First-principles data

* Ag4CO6Si [Pm]: PBEsol (remark: doubtful: the cell and its end members may not have kept one structure) energy of mixing from Ag2CO3 and Ag2SiO3 in the P21/m structure 0.625 meV/atom